Simulation summary

We ran HSE on the (001) surface of Pt6Cu5As [Immm, orthorhombic] (5.9 Å slab) (remark: doubtful) and found that its density of states within about 0.2 eV of the Fermi level is 0.346 states/eV per atom.